Computed values

InAlP₂ (No. 115), As_In by DD-RSH-CAM => nearest-neighbour distance dNN of As (neighbour: P), charge +2 2.36 Å, distance of the As atom from the lattice site, charge +2 0.02 Å, nearest-neighbour distance dNN of As (neighbour: P), charge +1 2.44 Å, distance of the As atom from the lattice site, charge +1 0.00 Å, nearest-neighbour distance dNN of As (neighbour: P), charge 0 2.51 Å, distance of the As atom from the lattice site, charge 0 0.02 Å